We ran HSE on AgMg2AlS4 in I-4 and found that its calculated least direct gap is 3.54 eV.
We ran HSE on CaAlGeN3 in P21 and found that its calculated least direct gap is 4.63 eV.
We ran HSE on Ba4TiBi4 in C2/c and found that its calculated least direct gap is 1.16 eV and its calculated band gap with spin-orbit coupling is 0.79 eV.
We ran r²SCAN on VO2F (vanadium dioxyfluoride) in Cc and found that its calculated least direct gap is 1.83 eV.
When BaNiO2 in Pnma is calculated with HSE, the calculated least direct gap is 3.17 eV and the calculated band gap with spin-orbit coupling is 3.11 eV.
When KCu3Zr2O6 in C2/m is calculated with HSE, the calculated least direct gap is 3.57 eV and the calculated band gap with spin-orbit coupling is 3.53 eV.
When Si3C3H in R-3m is calculated with HSE, the calculated least direct gap is 3.52 eV.
When Ca5V3O13 in P-6 is calculated with HSE, the calculated least direct gap is 4.04 eV.